* tetragonal lead titanium oxide (space group P4mm), P = 16 GPa: PBE (remark: doubtful) average electron effective mass 0.68 mₑ
* CaV$_2$O$_6$ (calcium metavanadate) (space group C2/m), P = 6 GPa: PBE average electron effective mass 1.81 mₑ
* TaCo$_3$Li$_2$O$_8$ (space group R$\bar{3}$m): PBE average electron effective mass 1.07 mₑ
* SnSi$_3$C$_4$ (space group Amm2): PBE average electron effective mass 0.30 mₑ